Simulation summary

We ran HSE06 ΔSCF on r2SCAN+rVV10 geometries on an N atom (in Cl2H2NZr; bonded to 2 H and Zr; accepting an H bond from O) of the adsorbed product of the step O-ZrCl3* + NH3 → O-ZrCl2(NH2)* + HCl (earlier: ZrCl4 binds at O-H and loses Cl as HCl) on (101)-oriented α-cristobalite SiO2 with a single-silanol surface concentration of 4.9 × 10¹⁴ cm⁻² (areal coverage of 0.61 per square nanometer) (remark: not checked against measurements; the product may have lower forms) and found that its XPS chemical shift of N 1s vs. N bonded to 3 H in NH3(g) is -1.64 eV.
We ran RPBE ΔSCF on r2SCAN+rVV10 geometries on an N atom (in C8H20N2Si; bonded to 2 C and Si) of reacted SiH2(NEt2)2 (split into C8H20N2Si (on Ru) and 2 × H (on Ru)) on bare Ru(0001) surface (areal coverage of 0.63 per square nanometer) (remark: not checked against measurements; other products may be lower) and found that its core-level N 1s binding-energy shift (relative to N bonded to 2 C and Si in gaseous SiH2(NEt2)2, after adding the adsorbate-free surface's work function) is -0.50 eV.
We ran PBEsol ΔSCF on HSE06 geometries on an N atom (bonded to 3 Si at 1.67 to 1.84 Å; 1.8 Å from the defect's centre; 1.8 Å into the amorphous Si3N4 from the interface) at a Si dangling bond (backed by two N and one O) (charge 0; spin moment 1 μB; 0.7 Å into the amorphous Si3N4 from the interface) in a stack of SiO2 on Si3N4 (remark: atoms' shifts narrowly missed their lab check; one small model of the interface; the mean of any spin-split line) and found that its N 1s core-level shift relative to the same atom in the defect-free structure is -0.04 eV.
We ran r2SCAN ΔSCF on r2SCAN+rVV10 geometries on an N atom (bonded to 2 C and Ta, and to Ga of the surface) of intact adsorbed Ta(NMe2)5 on clean surface of InGaZnO4 in the amorphous phase (areal coverage of 0.86 per square nanometer) (remark: not checked against measurements; one small patch, and a learned potential made the glass; partly dissociated, with a bond stretched by over 18%; at best metastable, as a reacted form is lower; a bond of the surface opens) and found that its core-level N 1s binding-energy shift (relative to N bonded to 2 C and Ta in gaseous Ta(NMe2)5, 1.45, 1.45 and 1.98 Å from its heavy neighbours) is 0.87 eV, its initial-state part of the N 1s shift (relative to N bonded to 2 C and Ta in gaseous Ta(NMe2)5, 1.45, 1.45 and 1.98 Å from its heavy neighbours) is 1.85 eV and its final-state (screening) part of the N 1s shift (relative to N bonded to 2 C and Ta in gaseous Ta(NMe2)5, 1.45, 1.45 and 1.98 Å from its heavy neighbours) is -0.98 eV.